According to HSE06 hybrid DFT, the (101̄0) surface plane of Ag₆BaSr₂ [No. 191] (14.2 Å film) has a WF of 3.19 eV.
At the HSE06 hybrid DFT level, the (110) surface plane of Ru₅Si₄Ti [No. 123] (8.3 Å film) shows a WF of 4.80 eV.
At the DFT (PBEsol) level, the (110) surface plane of ordered Zr₂.₅Ti₀.₅Zn₂ [No. 123] (4.6 Å film) shows a WF of 3.95 eV.
According to r2SCAN meta-GGA, the (110) surface plane of Co₃Si₄Zr₂ [No. 64] (9.6 Å film) has a WF of 4.40 eV.
At the r2SCAN meta-GGA level, the (112̄0) surface plane of CGaNb₂ MAX phase [No. 194] (4.7 Å film) shows a WF of 3.61 eV.
According to r2SCAN+SOC, the (100) surface plane of GePt₂Si₂ [No. 11] (11.9 Å film) has a WF of 4.74 eV.
At the MVS level, the (112̄0) surface plane of HfN₂Y [No. 166] (8.2 Å film) shows a WF of 2.71 eV.
At the r2SCAN meta-GGA level, the (110) surface plane of Al₄RuSc₅ [No. 123] (7.0 Å film) shows a WF of 4.03 eV.
According to HSE06 hybrid DFT, the (110) surface plane of eta-Mn₃N₂ (4.0 Å film) (remark: not the ground state) has a WF of 3.97 eV.
According to DFT (PBEsol), the (001) surface plane of Co₅MoTi₆ [No. 71] (12.6 Å film) has a WF of 4.35 eV.
According to WC, the (001) surface plane of AgLa₂NiZn [No. 11] (20.7 Å film) has a WF of 2.42 eV.
According to HSE06 hybrid DFT, the (10-10) surface of ZrTiMn4 [P-3m1] (12.4 Å film) has a WF of 3.57 eV.
According to HSE06 hybrid DFT, a (110) slab of IrMo (about 10 Å thick ({100} on the underlying cubic axes), with Rh for the outermost Ir) has a WF of 4.34 eV.
According to vdW-DF, the (100) surface plane of AlPd₂ScSr [No. 119] (8.5 Å film) has a WF of 2.72 eV.
According to r2SCAN+rVV10, the (110) surface plane of FeNi₅ [No. 123] (3.5 Å film) has a WF of 4.92 eV.
At the vdW-DF3-opt1 level, the (010) surface plane of CoSn₄ [No. 68] (17.2 Å film) shows a WF of 4.41 eV.
At the HSE06 hybrid DFT level, the (101) surface plane of ordered Ta₀.₁Nb₀.₉ [No. 123] (12.8 Å film) shows a WF of 3.57 eV.
According to DFT (PBEsol), the (110) surface plane of AsFrK₂ [No. 225] (8.8 Å film) has a WF of 2.48 eV.
At the AM05 level, the (001) surface plane of Al₂Ru [No. 139] (8.4 Å film) shows a WF of 2.76 eV.
At the BLYP level, the (110) surface of MgHfZrZn [P4mm] (10.9 Å film) shows a WF of 2.75 eV.
According to HSE06 hybrid DFT, the (110) surface plane of Mn₄Nb₅Ru [No. 123] (8.6 Å film) (remark: doubtful: the cells may be in different spin or electronic states, so their differences needn't come from the stated change) has a WF of 4.64 eV.
According to AM05, the (110) surface of ScPd5Zn4 [P4/mmm] (4.5 Å film) has a WF of 3.88 eV.
According to HSE06 hybrid DFT, a (100) film of BaCaZn (about 14 Å thick (on the ordered crystal's own axes), with Sr for the outermost Ca) has a WF of 2.68 eV.
At the r2SCAN meta-GGA level, the (101) surface plane of Ga₆Sr [No. 125] (7.2 Å film) (remark: doubtful: the cells may differ in a second way, such as a distortion that only some of them made, so their differences needn't come from the stated change) shows a WF of 3.76 eV.